{"compound": "ordered Cs0.5K0.5Br(11-20) slab", "space_group": "No. 166", "system": "film 5.0 angstroms in thickness", "method": "PW91", "remark": "doubtful: it includes the strain energy of another functional's geometry", "E_surf [J m⁻²]": 0.1}
{"compound": "ZrO2", "space_group": "P42/nmc", "system": "(100) surface, 16.3 Å film", "method": "revTPSS", "remark": "doubtful: it includes the strain energy of another functional's geometry", "E_surf [J m⁻²]": 1.3, "measured": "ZrO2 (tetragonal, P42/nmc): mean surface energy 0.9 J/m² (powder, nanostructure, surface enthalpy, nanocrystalline, area from XRD crystallite size, oxide melt solution calorimetry)"}
{"compound": "auricupride (Cu3Au)", "system": "(1 1 1) surface, film 6.4 angstroms in thickness", "method": "PET-OMAD-S (machine-learned potential)", "E_surf [J m⁻²]": 1.4}
{"compound": "Pt3Se2Te4(0 1 0) slab", "space_group": "No. 8", "system": "film 6.0 angstroms in thickness", "method": "DFT (PBE)", "E_surf [J m⁻²]": 0.7}